DFT results

- beta-CrPO4 [Cmcm], spins ferromagnetic: mBJ magnetization M 0.50 μB/atom
- Mn2CaCs2Te4 [C2/m], (010) plane strained biaxially by +2.4%: DFT (PBEsol) magnetization M 0.00 μB/atom
- Rh2SrBa3O9 [P-3m1], under an applied pressure of 1.5 GPa: DFT (r2SCAN) magnetization M 0.27 μB/atom
- L21 SnPd2Mn: DFT (r2SCAN) magnetization M 1.09 μB/atom [experiment: saturation moment per atom = 1.06 μB (L21, spontaneous magnetisation at 4.2 or 5 K)]
- Ni9Fe2Ge [P4/mmm]: BEEF-vdW magnetization M 0.86 μB/atom
- V3TiC2N2 [P-6m2]: DFT (r2SCAN) magnetization M 0.37 μB/atom
- Cu2Mn [P21/m]: DFT (r2SCAN) magnetization M 0.00 μB/atom
- MnCuNaSe2 [Cm], (001) plane strained biaxially by +1.6%: hybrid DFT (HSE06) magnetization M 0.00 μB/atom